{"formula": "H interstitial near the HfSiO4–Si(001) interface", "case": "0.6 Å into the Si from interface 1, the upper (001) face of Si against HfSiO4, bonded to 1 O at charge +1, bonded to 2 Hf at charge -1", "xc": "r²SCAN", "remark": "one site in one model; a metastable level in HSE06; its depth differs with its charge; the same calculation in HSE06 missed its lab check", "transition level above valence band of Si (0/-1) [eV]": 0.18}
{"formula": "interstitial H near the interface of nitrided SiO2 on Si(110)", "case": "9.4 Å into the Si from interface 1, bonded to 2 Si at charge +1, bonded to 1 Si at charge -1", "xc": "TASK", "remark": "one site in one model; its depth differs with its charge; the same calculation in HSE06 missed its lab check", "transition level above valence band of Si (+1/-1) [eV]": 0.64}
{"formula": "nitrogen vacancy near the Si2N2O/Si(001) interface", "case": "3.3 Å into the amorphous Si2N2O from interface 1, at a site bonded to 3 Si", "xc": "TASK", "remark": "one site in one model; the same calculation in HSE06 missed its lab check", "transition level above valence band of Si (+1/0) [eV]": 0.01, "transition level above valence band of Si (0/-1) [eV]": 0.96}
{"formula": "near-interface Si vacancy in Si4O5N2/Si(001)", "case": "0.6 Å into the Si from interface 2, at a site bonded to 2 O + 2 Si", "xc": "TASK", "remark": "one site in one model; a metastable level in HSE06; a nearby site is lower; a lower state of another sort isn't counted; the defect moves or rebonds away from this site; includes a wider rearrangement of the stack; its rebonding leaves an atom further out short of a bond; the same calculation in HSE06 missed its lab check", "transition level above valence band of Si (-1/-2) [eV]": 0.83}